tetragonal Mg-Zr-Co compound MgZr3Co2 (No. 123), (110) face, t_film = 4.3 Å by hybrid DFT (HSE06) (remark: doubtful: it includes the strain energy of another functional's geometry) => surface energy 1.55 J/m²
hcp Au (P63/mmc), (11-20) surface, 5.7 Å film by PET-OMat-S (machine-learned potential) => surface energy 0.80 J/m² [experimental value: Au (fcc, Fm-3m): mean surface energy 1.4 J/m²]
monoclinic KICl2 (No. 15), (001) face, t_film = 8.7 Å by DFT (r2SCAN) => surface energy 0.08 J/m²
monoclinic TiSiNbGe3 (No. 5), (100) face, t_film = 6.4 Å by DFT (PBEsol) => surface energy 1.81 J/m²
CdZnO2 (Cmc21), (010) surface, 19.0 Å film by PET-OMat-S (machine-learned potential) => surface energy 0.91 J/m²
NaCl-type CeSb, (001) face, t_film = 9.4 Å by DFT (r2SCAN) => surface energy 0.63 J/m²
tetragonal Ba-Rh-Ir-Sn compound BaRhIrSn2 (No. 119), (100) face, t_film = 6.7 Å by PET-OMat-S (machine-learned potential) => surface energy 0.85 J/m²
rhombohedral MgHg2Zn2Te5 (magnesium mercury zinc telluride) (No. 160), (11-20) face, t_film = 6.7 Å by MS0 (remark: doubtful: it includes the strain energy of another functional's geometry) => surface energy 0.25 J/m²
triclinic CsInBr3 (cesium indium bromide) (No. 2), (010) face, t_film = 7.5 Å by hybrid DFT (HSE06) => surface energy 0.09 J/m²
monoclinic CuHgInTe3 (copper mercury indium telluride) (No. 8), (010) face, t_film = 8.9 Å by DFT (r2SCAN) => surface energy 0.26 J/m²
monoclinic YScIn2N4 (yttrium scandium indium nitride) (No. 11), (010) face, t_film = 6.6 Å by SevenNet-l3i5 (machine-learned potential) => surface energy 1.57 J/m²
tetragonal W-Cr compound WCr4 (No. 87), (110) face, t_film = 4.6 Å by hybrid DFT (HSE06) (remark: doubtful: it includes the strain energy of another functional's geometry) => surface energy 3.93 J/m²
orthorhombic Ca-Mg-Ir compound CaMg2Ir (No. 63), (110) face, t_film = 11.7 Å by DFT (PBEsol) => surface energy 1.11 J/m²
orthorhombic Hf-Pt-Pd compound HfPt3Pd4 (No. 71), (010) face, t_film = 6.0 Å by DFT (r2SCAN) => surface energy 2.08 J/m²
orthorhombic WMo2Ge4Si2 (No. 42), (110) face, t_film = 8.0 Å by hybrid DFT (HSE06) (remark: doubtful: it includes the strain energy of another functional's geometry) => surface energy 2.22 J/m²
tetragonal BaBiS2F (No. 129), (100) face, t_film = 8.4 Å by r2SCAN+SOC => surface energy 0.34 J/m²
tetragonal HfTaC2 (hafnium tantalum carbide) (No. 129), (100) face, t_film = 9.6 Å by hybrid DFT (HSE06) (remark: doubtful: it includes the strain energy of another functional's geometry) => surface energy 3.71 J/m²
tetragonal La-Pd-Ga compound La2PdGa (No. 123), (110) face, t_film = 12.9 Å by hybrid DFT (HSE06) (remark: doubtful: it includes the strain energy of another functional's geometry) => surface energy 0.83 J/m²
MgAu2AgAl2 (P-3m1), (11-20) surface, 9.0 Å film by hybrid DFT (HSE06) (remark: doubtful: it includes the strain energy of another functional's geometry) => surface energy 0.94 J/m²
monoclinic La3GaSi (lanthanum gallium silicide) (No. 11), (010) face, t_film = 7.3 Å by HSEsol+SOC (remark: doubtful: it includes the strain energy of another functional's geometry) => surface energy 1.09 J/m²
NbNi3 (P63/mmc), (10-10) surface, 8.8 Å film by hybrid DFT (HSE06) (remark: doubtful: it includes the strain energy of another functional's geometry) => surface energy 2.41 J/m²
tetragonal Pd-Ag-Zn compound Pd5AgZn4 (No. 123), (101) face, t_film = 11.4 Å by SG4 (remark: doubtful: it includes the strain energy of another functional's geometry) => surface energy 1.80 J/m²
tetragonal Sr-Ca-Zn compound Sr4CaZn (No. 123), (110) face, t_film = 11.1 Å by DFT (PBEsol) => surface energy 0.45 J/m²
LiBa2CuP2 (P-6m2), (11-20) surface, 10.7 Å film by WC (remark: doubtful: it includes the strain energy of another functional's geometry) => surface energy 0.89 J/m²